DFT results

At the DFT (PBEsol) level, SrMgCdSbBi (Cm, monoclinic) shows a mixing energy relative to SrMg2SbBi and SrCd2SbBi in the P3m1 structure of -6.091 meV/atom.